Calculated properties

DFT-r2SCAN gives an O atom (bonded to 3 In and 1 Ga; 2.92 Å from the defect) at interstitial H (charge -1; as H on metal; nearest metals In at 1.8 Å, Ga at 2.5 Å, Ga at 2.8 Å, Ga at 2.9 Å and Ga at 3.0 Å) in amorphous In-Ga oxide (In:Ga = 2:1) (remark: such values missed their lab check; a learned potential made the glass; usually not the lowest form at this charge; includes a lasting rearrangement of the glass) a ¹⁷O C_Q of -2.19 MHz and an electric-field-gradient (EFG) asymmetry η of 0.34. DFT-r2SCAN gives an O atom (bonded to 1 In, 1 Ga and 2 Zn at 1.87 to 2.18 Å) in amorphous InGaZnO4 (cooled at 3 K/ps) (defect-free, quenched sample 6) (remark: such values missed their lab check; a learned potential made the glass) a ¹⁷O C_Q of -2.23 MHz and an electric-field-gradient (EFG) asymmetry η of 0.72. HSE06 on r²SCAN geometries gives an O atom (bonded to 1 In, 1 Ga and 1 Zn; 3.07 Å from the defect) at an O vacancy holding one H (charge +1; as H on metal; the missing O was bonded to 1 Ga and 3 Zn; nearest metals Ga at 1.8 Å, Zn at 2.1 Å, Zn at 2.4 Å, Zn at 2.5 Å and In at 3.2 Å) in amorphous In-Ga-Zn oxide (In:Ga:Zn = 3:2:1) (remark: such values missed their lab check; a learned potential made the glass) a ¹⁷O C_Q of 3.82 MHz. HSE06 on r²SCAN geometries gives an O atom (bonded to 2 Ga and 1 Zn; 3.25 Å from the defect) at an O vacancy (charge 0; the missing O was bonded to 1 Ga and 2 Zn; nearest metals Ga at 1.4 Å, Zn at 1.5 Å, Zn at 1.8 Å, Ga at 3.3 Å and Ga at 3.4 Å) in amorphous Ga-Zn oxide (Ga:Zn = 1:1) (remark: such values missed their lab check; a learned potential made the glass; the sign means little, as η is near 1) a ¹⁷O C_Q of -3.62 MHz. LAK on r²SCAN geometries gives an O atom (bonded to 2 In and 1 Zn; 3.10 Å from the defect) at interstitial H (charge -1; as a hydroxyl; nearest metals Zn at 2.4 Å, In at 2.8 Å, In at 2.9 Å, In at 3.0 Å and In at 3.1 Å) in amorphous indium zinc oxide with an atomic In:Zn ratio of 2:1 (remark: such values missed their lab check; a learned potential made the glass; metals trap two of the electrons, and in HSE06 such forms are almost never as stable as charge +1) a ¹⁷O C_Q of 3.14 MHz. DFT-r2SCAN gives an O atom (bonded to 1 In and 2 Ga; 3.92 Å from the defect) at an O vacancy (charge 0; the missing O was bonded to 3 Ga; nearest metals Ga at 1.9 Å, Ga at 2.2 Å, Ga at 2.4 Å, Ga at 2.6 Å and Ga at 3.9 Å) in amorphous indium gallium oxide with an atomic In:Ga ratio of 1:5 (remark: such values missed their lab check; a learned potential made the glass) a ¹⁷O C_Q of 6.14 MHz and an electric-field-gradient (EFG) asymmetry η of 0.49. DFT-r2SCAN gives an O atom (bonded to 2 Ga and 1 Zn at 1.78 to 1.97 Å) in amorphous gallium zinc oxide with an atomic Ga:Zn ratio of 5:1 (quenched, defect-free, sample ID 3) (remark: such values missed their lab check; a learned potential made the glass) a ¹⁷O C_Q of 5.67 MHz and an electric-field-gradient (EFG) asymmetry η of 0.29. DFT-r2SCAN gives an O atom (bonded to 2 In and 2 Zn at 1.91 to 2.19 Å) in amorphous In-Ga-Zn oxide (In:Ga:Zn = 2:1:3) (defect-free, quenched sample 5) (remark: such values missed their lab check; a learned potential made the glass) a ¹⁷O C_Q of -2.92 MHz and an electric-field-gradient (EFG) asymmetry η of 0.86. DFT-r2SCAN predicts that an O atom (bonded to 1 In and 2 Ga; 2.75 Å from the defect) at an O vacancy holding one H (charge -1; as H on metal; the missing O was bonded to 1 In, 1 Ga and 1 Zn; nearest metals Ga at 1.7 Å, In at 2.0 Å, Zn at 2.2 Å, Ga at 3.2 Å and Ga at 3.7 Å) in amorphous indium gallium zinc oxide with an atomic ratio of In:Ga:Zn = 1:4:1 (remark: such values missed their lab check; a learned potential made the glass; metals trap two of the electrons, and in HSE06 such forms are almost never as stable as charge +1) has a ¹⁷O C_Q of 5.97 MHz and an electric-field-gradient (EFG) asymmetry η of 0.06. DFT-r2SCAN gives an O atom (bonded to 2 In and 2 Zn; 2.85 Å from the defect) at interstitial H (charge +1; as a hydroxyl; nearest metals Zn at 2.4 Å, Zn at 2.5 Å, In at 2.7 Å, In at 2.7 Å and Zn at 3.0 Å) in amorphous In-Zn oxide (In:Zn = 1:2) (remark: such values missed their lab check; a learned potential made the glass) a ¹⁷O C_Q of 2.60 MHz and an electric-field-gradient (EFG) asymmetry η of 0.52. HSE06 on r²SCAN geometries predicts that an O atom (bonded to 2 Ga and 1 Zn; 3.73 Å from the defect) at an O vacancy with one H 2.2 Å away (charge -1; as H on metal; the missing O was bonded to 2 Ga and 1 Zn; the metals nearest to the vacant site are Ga at 1.2 Å, Zn at 1.9 Å, Ga at 2.4 Å, Ga at 2.7 Å and Zn at 3.1 Å) in amorphous gallium zinc oxide with an atomic Ga:Zn ratio of 2:1 (remark: such values missed their lab check; a learned potential made the glass; metals trap two of the electrons) has a ¹⁷O C_Q of 5.14 MHz. DFT-r2SCAN predicts that an O atom (bonded to 1 In, 1 Ga and 1 Zn at 1.84 to 2.12 Å) in amorphous indium gallium zinc oxide with an atomic ratio of In:Ga:Zn = 2:3:1 (quenched, defect-free, sample ID 8) (remark: such values missed their lab check; a learned potential made the glass) has a ¹⁷O C_Q of 4.37 MHz and an electric-field-gradient (EFG) asymmetry η of 0.47.